DFT results

formula & system & method & remark & result \\
\hline
interstitial C atom close to the interface between SiO2 and 4H-SiC(11-20) & 0.9 Å into the 4H-SiC from interface 1, bonded to 1 C + 2 Si at charge +2, bonded to 1 C + 3 Si at charge -2 & r2SCAN & one site in one model; a lower state of another sort isn't counted; the defect moves or rebonds away from this site; the same calculation in HSE06 missed its lab check & transition level above valence band of 4H-SiC (+1/0) 0.67 eV \\
interstitial H atom close to the interface between Al2O3 and 4H-SiC(0001) & 5.2 Å into the 4H-SiC from interface 1, the Si face, (0001), of 4H-SiC against Al2O3, bonded to 1 C + 1 Si at charge +1, bonded to 4 Si at charge -1 & HSE06 & one site in one model; this method missed its lab check & transition level above valence band of 4H-SiC (+1/-1) 1.80 eV; transition level below conduction band of 4H-SiC (+1/-1) 1.34 eV; transition level above valence band of amorphous Al2O3 (+1/-1) 3.30 eV; transition level below conduction band of amorphous Al2O3 (+1/-1) 2.14 eV \\